At the r²SCAN level, TlCuZrSe₃ (Cmcm) shows a stiffness coefficient c11 of 100 GPa, a stiffness coefficient c12 of 21.7 GPa, a stiffness coefficient c13 of 16.9 GPa, a stiffness coefficient c22 of 48.7 GPa, a stiffness coefficient c23 of 20.4 GPa and a stiffness coefficient c33 of 122 GPa. According to r²SCAN+U, NaUO(PO₄) (C2/c) has a Vzz(Na) of -2.12 ×10²¹ V/m², a η of the EFG at Na of 0.45, an unsigned quadrupole coupling constant (QCC) of Na of 5.33 MHz, a highest-frequency Na NQR line of 2.76 MHz, a Vzz(P) of -0.48 ×10²¹ V/m² and a η of the EFG at P of 0.33. According to r²SCAN, URh2Si2 (I4/mmm) has a ρλ figure of merit along the worst transport axis of 43.1 ×10⁻¹⁶ Ω m². At the r²SCAN level, Ca₂CuAg (P4/mmm) shows a D(EF) of 0.76 per eV per atom. According to r²SCAN+rVV10, RbNpSnTe₃ (P2₁/m) has a me*[010] of 0.14 mₑ, an electron effective mass me* along the a direction of 0.77 mₑ and an electron effective mass perpendicular to the ab plane of 8.6 mₑ. According to r²SCAN shifted to the HSE06 gap, Si (Imma) has a refractive index na at 589 nm of 3.87, a refractive index at 589 nm for light polarized along b of 4.05 and a refractive index n in the crystallographic c direction at λ = 589 nm of 3.90. As measured, Si (Fd-3m) has a refractive index of 3.49 (median index) and a refractive index of 3.5 (typical value). According to r²SCAN, Ti₂Te₂S (P2₁/m) (remark: metallic, and in good metals electrons carry most of the heat) has a B/G of 1.68, a speed of sound (longitudinal) of 3.91 km s⁻¹, a transverse wave speed cT of 2.25 km s⁻¹, a Debye velocity of 2.50 km s⁻¹, a Debye characteristic temperature of 260 K and a theoretical minimum κL of 0.57 W/(m·K). According to HSE06, alpha-PdCl₂ has a computed Eg^dir of 2.84 eV and a computed band gap including spin-orbit coupling of 2.32 eV. According to r²SCAN, Rh₃In₃Ga (R3̄m) has a D(EF) of 0.56 per eV per atom. At the r²SCAN level, Ni₈Pt₂Sb (C2/m) shows a Vzz(Sb) of -2.04 ×10²¹ V/m², a η of the EFG at Sb of 0.98, an unsigned quadrupole coupling constant (QCC) of Sb of 26.8 MHz and a highest-frequency Sb NQR line of 7.11 MHz. According to r²SCAN with spin–orbit coupling, Be₂Ge₂AsP₃ (C2) has a spin-orbit split-off energy of 0.14 eV, a valence-band spin splitting of 3 meV, a linear-in-k valence-band spin-splitting parameter of 0.26 eV Å and a magnitude of the conduction-band spin splitting of 5 meV. At the r²SCAN+rVV10 level, C13H13NO3 (P21) shows a me*[010] of 2.2 mₑ. At the r²SCAN level, SrRuIn₄ (Cmcm) shows an unscreened plasma frequency of 3.97 eV, an rms band velocity at the Fermi level of 4.65 ×10⁵ m/s, an electrical resistivity times electron MFP of 15.6 ×10⁻¹⁶ Ω m², an ωp,min of 3.41 eV, a maximum plasma energy ħω_p of 4.68 eV and a ρλ along the most favorable axis of 11.3 ×10⁻¹⁶ Ω m². According to r²SCAN, CoPd₃ (P4/mmm) has a ΔEf of -0.02 eV atom⁻¹. At the r²SCAN+rVV10 level, MgSb4Se7 (P-3m1) shows an electron DOS mass mde of 0.22 mₑ, an effective density of states at the conduction band edge at room temperature of 2.6e+18 cm^-3, a CB1–CB2 separation of 0.18 eV, a valence-band hole effective mass of 0.36 mₑ, a DOS effective mass m*_DOS (holes) of 0.34 mₑ and an effective density of states in the valence band at room temperature of 5.1e+18 cm^-3. At the r²SCAN with spin–orbit coupling level, ZnInAlTe₃Se (P1) shows a SOC-corrected r2SCAN band gap of 1.44 eV. At the r²SCAN+rVV10 level, C₅H₄N₂O₅Sr (P2₁/c) shows an O–H nearest-neighbor distance of 0.98 Å, a N–H nearest-neighbor distance of 1.03 Å, a C–H nearest-neighbor distance of 1.08 Å, a C–O nearest-neighbor distance of 1.25 Å, a dNN(N–N) of 1.33 Å and a C–N nearest-neighbor distance of 1.35 Å. At the r²SCAN level, UFeGa (P6̄2m) shows a volume per atom of 17.2 Å3/atom. According to r²SCAN, YAg5 (F-43m) has a D(EF) of 0.55 per eV per atom. At the r²SCAN level, Y₂VRu₃ (Cmmm) shows an energy width ΔE of the hyperbolic window of 0.00 eV and a mean interband ε″ (800–2500 nm) of 35. At the r²SCAN level, BaTh₂NpN₅ (Immm) shows an average electron effective mass of 0.55 mₑ. According to r²SCAN, La₂₁Cr₈Sn₇C₁₂ (R3m) has a C-site μ_spin magnitude (incl. SOC) of 0.13 μ_B and a net spin magnetic moment including spin–orbit interaction of 1.18 μB per formula unit. At the r²SCAN level, Pd2Ag2Al (I4/mmm) shows a L* of 86, a CIELAB red-green coordinate a* of -4, a CIELAB b* (+ yellow, − blue) of 14 and a CIE 1976 a,b chroma of 14. At the r²SCAN+U level, Ag₃MnO₄ (C2/m) shows an average net Bader charge per Ag atom of 0.72 e, an average net Bader charge per Mn atom of 2.00 e and an average net Bader charge per O atom of -1.04 e.